Formula, Space group, Method, Remark, Maximum zone-center phonon frequency (no LO-TO splitting) [cm-1]
WTaCuAl5, #123, SevenNet-l3i5 (machine-learned potential), without LO-TO splitting, 356